Computed values

3C-SiC, platinum at the carbon position, dopant-favourable growth limit, (Δμ_Pt, Δμ_C) = (-0.93, -0.14) eV with respect to the elements | r2SCAN with HSE06 band edges (remark: not converged with the cell's size; not checked against measurements) | defect formation energy ΔH_D,q (q = +2, E_F = E_V) 1.43 eV | defect formation energy ΔH_D,q (q = +1, E_F = E_V) 3.33 eV | defect formation energy ΔH_D,q (q = 0, E_F = E_V) 5.46 eV | defect formation energy at mid-gap 3.66 eV
In2I6(s), molecular crystal, sp. gr. P21/c, Z(primitive) = 2, assumed isotypic with the Ga analogue | rev-vdW-DF2 (remark: the real compound may be bridged, and far less volatile) | crystal density 4.798 g/cm^3 | unique-axis length 6.026 Å | lowest optical phonon frequency at Γ 20 cm-1
gaseous Te(iPr)2, name: diisopropyltellurium | ωB97X-D3(BJ) | Te–C distance (center to ligand) 2.142 Å | C–Te–C angle 98 degrees
wurtzite GaN with Ca on 4.17% of the cation sites and Nb on 2.08% of the cation sites, stress-free, one quasi-random Ga45Ca2NbN48 cell | r2SCAN meta-GGA (remark: not checked against measurements) | cell parameter a 3.215 Å | lattice constant c 5.213 Å
a-GaZnO (Ga:Zn = 1:1), Zn atom (neighbours O at 1.98, 2.00, 2.05 and 2.16 Å; H at 1.76 Å; nearest metal Ga at 3.05 Å; 1.76 Å from the defect) at interstitial H (charge 0; as H on metal; nearest metals Zn at 1.8 Å, Ga at 2.6 Å, Ga at 2.7 Å, Ga at 2.8 Å and Ga at 2.9 Å) | HSE06 on r2SCAN geometries (remark: a learned potential made the glass; this form is never the stable one in HSE06) | l = 0 component of the spin population in the atom's PAW augmentation sphere 0.002 electrons | atomic p spin population (PAW sphere) 0.018 electrons | d contribution to the atomic spin moment inside the PAW sphere 0.057 electrons
Zr3Cu4Si6 (I4/mmm), r2SCAN-relaxed structure | HSE06 + Boltzmann transport with a constant relaxation time (remark: the same calculation in r2SCAN missed its lab check on Hall coefficients for a constant mean free path; so anisotropic that a polycrystal's value can lie far from the mean) | ordinary Hall coefficient for B ∥ a and ω_cτ ≪ 1 at 295 K (R_H < 0 for electrons) 9.16 ×10⁻¹⁰ m³/C | ordinary weak-field Hall coefficient at 295 K with the field along the c axis (negative for electron-like carriers) 2.35 ×10⁻¹⁰ m³/C | directional mean of the ordinary Hall coefficient for ω_cτ ≪ 1 at 295 K (R_H < 0 for electrons) 6.89 ×10⁻¹⁰ m³/C
monoclinic HfO2 of space group P21/c with a cation-site Zr fraction of 50%, dopants filling adjacent cation planes in sequence normal to the polar phase's b axis, no applied stress or strain, modeled with a Hf16Zr16O64 cell | DFT (PBEsol) | calculated bandgap (counting any defect levels) 3.75 eV
interstitial Si in amorphous Ru70Ta30, initially placed in the largest voids and relaxed, averaged over sites | PBEsol on r2SCAN geometries (remark: the same calculation in r2SCAN missed its lab check; a learned potential made the glass; other atoms move most in some hops; single hops understate the barrier to diffusion) | migration barrier of the lowest-energy single hop, relative to its starting site 1.13 eV
reaction Co(acac)2(g) + Si2H6(g) → CoSi2(s) + CH3CHCHC(CH3)O(g) + CH3CCH(g) + HCHO(g) + CO(g) + 2 H2(g) + H2O(g), acac: acetylacetonate | ωB97M(2) with measured sublimation enthalpies and rev-vdW-DF2's formation energy of the solid (remark: the same calculation in ωB97M-V missed its lab check) | enthalpy change of the reaction at 298 K 1.63 eV
underdense amorphous InGaZnO4 of density 5.24 g/cm³, O atom (neighbours Ga at 1.86 Å (which has 3 O), Zn at 1.87 Å (4 O), In at 2.06 Å (6 O); 2.84 Å from the defect) at an O vacancy (charge 0; the missing O was bonded to 1 In, 1 Ga and 1 Zn; nearest metals Ga at 1.4 Å, Zn at 1.8 Å, In at 2.2 Å, Zn at 3.0 Å and In at 3.5 Å) | r2SCAN meta-GGA (remark: not checked against measurements; a learned potential made the glass; with the core hole its sign may differ) | ΔE_B(O 1s, initial state) with respect to the pristine-film O average -0.42 eV | initial-state O 1s core-level binding energy shift relative to the same atom in the defect-free structure -0.25 eV
near-interfacial V_O center in the SiO2 (amorphous)/β-Ga2O3(-201) stack, 1.0 Å into the β-Ga2O3 from interface 1, total charge 0, reaction: the O vacancy + H2 → 2 H on its cations | r2SCAN+rVV10 (remark: one path at one site in one model; not checked against measurements) | initial-state energy on the reaction path, measured from the bare neutral site and isolated H2 -0.05 eV | relative energy of the transition state (zero: separated neutral site and H2 gas molecule) 1.68 eV | formation energy of the final state from the neutral site and gas-phase H2 -0.21 eV
free-standing (110) slab of polar orthorhombic (Pca21) ZrO2 with 8 cation layers, polar axis along c, 1 H2O adsorbed on each surface per 37 Å² cell | r2SCAN+rVV10 (remark: not checked against measurements) | polar displacement in the middle of the film as a fraction of the bulk value, along the bulk displacement direction 90 % | magnitude of the in-plane cation–anion polar displacement at the film center 0.261 Å | magnitude of the out-of-plane cation off-centering relative to the anions at the slab center 0.000 Å
wurtzite GaN with B on 4.17% of the cation sites, stress-free, one quasi-random Ga46B2N48 cell | r2SCAN+rVV10 | theoretical density 6.116 g/cm^3 | effective polar phonon frequency perpendicular to c 562 cm-1 | effective polar optical phonon frequency parallel to the c axis 541 cm-1
gamma-TiH (P42/mmc), r2SCAN structure | HSE06 hybrid DFT (remark: the lattice has imaginary phonons at 295 K in one or more functionals) | product of bulk resistivity and electron mean free path for current along a, with constant mean free path 32.1 ×10⁻¹⁶ Ω m² | ρ₀λ product along c (constant mean free path approximation) 10.4 ×10⁻¹⁶ Ω m² | resistivity × mean free path (constant MFP, based on direction-averaged conductivity) 18.9 ×10⁻¹⁶ Ω m²
adsorbate-free Ru (0001) facet, intact adsorbed PhSH, surface concentration Γ = 0.99 nm⁻² | r2SCAN on r2SCAN+rVV10 geometries (remark: at best metastable, as a reacted form is lower) | work function (WF) of the surface with the adsorbed species 3.77 eV
otherwise Cl-covered Si(001)-2×1, reaction C2H4(g) → C2H4* (addition to dangling bonds; one C atom bonds to each site) at the two atoms of one dimer (bare Si and bare Si), 2.36 nm² cell | r2SCAN+rVV10 | length of the new C-Si bond in the product (shorter of two) 1.93 Å | length of the new C-Si bond in the product (longer of two) 1.93 Å
polar Pca2₁ HfO2 with cation-site Gd and anion-site F fractions of 3.12% and 1.56% respectively, unstressed, disorder represented by a single Hf31GdO63F quasirandom cell | HSE06 hybrid DFT (remark: not checked against measurements) | ε_∞ (mean) 4.38
B-Ta2O5 (C2/c), interstitial Na | HSE06 hybrid DFT | shortest Na–O separation, defect charge +1 2.06 Å | shortest Na–O separation, defect charge 0 2.06 Å
interstitial oxygen in amorphous indium zinc oxide (In:Zn = 1:3), site optimized at q = 0 to a peroxide unit, with Zn neighbors 1.98, 2.04 and 2.42 Å from one O and 1.98 and 2.04 Å from the other | HISS (remark: a learned potential made the glass; not checked against measurements, and a related check on crystals missed; one site in one model) | (0/-2) defect level below the bottom of the conduction band 0.76 eV | (0/-2) defect level above the top of the valence band 2.18 eV
a-Al2O3 slab with 7.2 surface OH per nm², trimethylaluminium adsorbed on a full inhibitor layer of bis(dimethylamino)dimethylsilane (bound by SiMe2(NMe2)2 + H* → SiC4H12N* + C2H7N; 1.8 per nm²), 1.11 nm² supercell, gas pressure 10 Pa | transition-state theory on rev-vdW-DF2//r2SCAN+rVV10 (remark: not checked against measurements; one patch of a glass that a learned potential made; the slab has a lower form; with estimated vibrations) | log10(θ) at adsorption-desorption equilibrium for the intact molecule, 250 °C, reactions ignored -1.5
F on O's site in amorphous In-Ga-Zn oxide (In:Ga:Zn = 2:1:2), at an O site originally bonded to Zn at 1.93 Å, Zn at 1.93 Å, In at 2.16 Å, In at 2.22 Å, Fermi level at the conduction band minimum, against ½F2 and ½O2 | r2SCAN meta-GGA (remark: a learned potential made the glass; not checked against measurements; one site in one model; in a larger cell the conduction band may take its electrons; includes a lasting rearrangement of the glass) | energy required to form the defect in charge state -1 1.24 eV
rutile TiO2 (P42/mnm), vacant titanium site, charge 0, spin 1, about C1 symmetry, nucleus: O with 2 Ti at 1.80 Å, 2.49 Å from the atom with the most spin | HSE06 hybrid DFT (remark: the state is in doubt) | Fermi contact hyperfine coupling a_iso of ¹⁷O -0.68 MHz | b(¹⁷O) in A∥ = a + 2b -1.32 MHz | ¹⁷O NQCC -1.04 MHz | EFG asymmetry parameter η 0.45 | local spin population from Voronoi analysis 0.013 electrons | PAW-sphere p spin population of the atom 0.011 electrons
a-SiO2 slab with 4.1 surface OH per nm², reaction Ru(chd)(CO)3 → Ru(chd)(CO)2* + CO (Ru(chd)(CO)3 = tricarbonyl(1,3-cyclohexadiene)ruthenium) at a full inhibitor layer of trimethoxy(propyl)silane (bound by Si(nPr)(OMe)3 + H* → SiC5H13O2* + CH4O; 2.8 per nm²), less one molecule per cell,, cell footprint 1.45 nm² | r2SCAN+rVV10 (remark: not checked against measurements; one patch of a glass that a learned potential made; the slab has a lower form) | energy of the adsorbed products relative to the separated reactants 0.84 eV
amorphous Si3N4 with 4.3×10¹⁴ cm⁻² NH2 and 4.3×10¹⁴ cm⁻² NH, reaction [C6H5S]* + MoO2Cl2 → Cl* + [C6H5S]MoO2Cl at a full inhibitor layer of benzenethiol (bound by PhSH + NH2* → C6H5S* + NH3; 3.4 per nm²), cell footprint 1.16 nm² | rev-vdW-DF2//r2SCAN+rVV10 (remark: not checked against measurements; its edge-sharing tetrahedra may be unusually reactive; one patch of a glass that a learned potential made; the slab has a lower form) | transition-state energy relative to the separated reactants 0.99 eV | activation barrier from the adsorbed state 1.40 eV | energy of the adsorbed products relative to the separated reactants -0.54 eV | ΔE_rxn (separated reactants → separated products) 0.15 eV
amorphous Ga2O3, Ga atom (bonded to 5 O; 2.18 Å from the defect) at an O vacancy holding two H (charge +2; as one H on metal and a hydroxyl; the missing O was bonded to 3 Ga; nearest metals Ga at 1.8 Å, Ga at 1.9 Å, Ga at 2.2 Å, Ga at 2.8 Å and Ga at 2.9 Å) | r2SCAN meta-GGA (remark: such values missed their lab check; a learned potential made the glass; the sign means little, as η is near 1) | quadrupole interaction constant C_Q of the ⁷¹Ga nucleus -10.2 MHz | EFG asymmetry parameter η 0.90
amorphous In-Zn oxide (In:Zn = 1:1), In atom (with a share of the trapped electrons; neighbours O at 2.09, 2.10, 2.14 and 2.19 Å; nearest metal In at 2.95 Å; 3.92 Å from the defect) at interstitial H (charge -1; as a hydroxyl; nearest metals In at 2.6 Å, In at 2.6 Å, Zn at 2.7 Å, In at 2.7 Å and In at 2.9 Å) | r2SCAN meta-GGA (remark: not checked against measurements; a learned potential made the glass; it may ionize in a larger cell; metals trap two of the electrons, and in HSE06 such forms are almost never as stable as charge +1; without the cell's charged background, about 0.2 eV higher per unit of positive charge; with the core hole its sign may differ) | ΔE_B(In 1s, initial state) with respect to the pristine-film In average 0.45 eV | initial-state In 1s core-level binding energy shift relative to the same atom in the defect-free structure -0.07 eV
reaction of Si(OH)3-OH with HF in water that breaks the Si-O bond, 2 extra explicit H2O, [etchant] = 1 M, associative pathway | ωB97M-V/SMD//B3LYP-D4 (remark: this method missed its lab check) | overall free-energy barrier ΔG‡ (25 °C, largest climb from the reactants or any earlier minimum) 65.5 kJ mol⁻¹ | log10 of the per-bond transition state theory rate in s⁻¹ at 25 °C in 1 M etchant 1.3 | log_10 of the second-order transition-state theory rate constant per bond in M⁻¹ s⁻¹ (25 °C, dilute limit) 1.3
loss of one H atom from adsorbed AlH3Cl to the Mo(110) surface, leaving AlH2Cl* and H* | rev-vdW-DF2 (remark: this method puts whole depositions too far uphill; a bond is so stretched that an adsorbate may be little more than its pieces) | Δ_rE for separately adsorbed species -0.53 eV
amorphous mixed oxide of indium, gallium and zinc in the atomic proportions 2:1:1, In atom (bonded to 5 O; to 6 O without the defect; 2.14 Å from the defect) at an O vacancy (charge 0; the missing O was bonded to 3 In and 1 Zn; nearest metals Zn at 1.8 Å, In at 1.9 Å, In at 2.1 Å, In at 2.2 Å and In at 3.6 Å) | HSE06 on r2SCAN geometries (remark: such values missed their lab check, which had only other elements; a learned potential made the glass; includes a lasting rearrangement of the glass; the sign means little, as η is near 1) | C_Q (e²qQ/h) of ¹¹⁵In 175 MHz
monoclinic HfO2, gold at the hafnium position, overall spin moment 1 μB when the defect charge is -4, 0 μB when it is -5 | r2SCAN meta-GGA (remark: it has rearranged away from the named sites; one charge is never the lowest (negative U); an unsure charge correction; the host also self-traps holes; such values missed their lab check) | full width at half maximum of the emission band at 0 K for hole capture at charge -5 0.44 eV
MeOH adsorbed on θ-TaN(0001), with a full layer of NH in the places of the next N, molecular adsorbate, areal density 1.12 nm⁻² | rev-vdW-DF2 (remark: not checked against measurements; an idealized termination) | energy of adsorption, negative when adsorption is favorable -0.34 eV
bare W(110), C atom (in C8H13Pt; bonded to H and 2 C, and to 2 W of the surface; one of 2 alike) of reacted Pt(MeCp)Me3 (split into C8H13Pt (on W) and CH3 (on W)), coverage 0.88 per nm² | r2SCAN on r2SCAN+rVV10 geometries (remark: other products may be lower) | C Bader charge (ground state) -0.40 e | q_Bader(C) with the core hole (hole charge included) -1.20 e | Bader electrons gained by the adsorbate upon core-hole creation (overestimates the charge transfer) 0.83 | full span of initial-state C 1s XPS shifts within the set of like atoms (highest − lowest) 0.08 eV